DFT results

1. Mn2V3GaS8 (R-3m): HSE (remark: not the ground state) formation energy -1.22 eV/atom
2. SrPbCl6 (R-3): r²SCAN volume 31.1 Å³/atom
3. silver thioaluminate (P3m1), +1.5% shear strain between [1-100] and [0001]: HSE calculated band gap 2.85 eV [observed: unstrained AgAlS2 (chalcopyrite, I-42d): band gap 3.13 eV]
4. AgNiF4 (P2_1/c), spins parallel: BEEF-vdW magnetic moment 0.18 μB/atom
5. Zr6FeBi2 (P-62m): GGA-PBEsol density of states within about 0.2 eV of the Fermi level 1.014 states/eV per atom, shear modulus (Hill average) 58.99 GPa, Young's modulus (Hill average) 151.0 GPa, elastic constant C11 188.8 GPa, elastic constant C12 89.59 GPa, elastic constant C13 73.35 GPa
6. LaFBr2 (R3m): r²SCAN (remark: doubtful) electron effective mass 3.20 m_e
7. Si3CS8 (C2): HSE volume 24.4 Å³/atom
8. NaAgMnTe2 (Cm), at 1.5 GPa: GGA-PBEsol volume 25.0 Å³/atom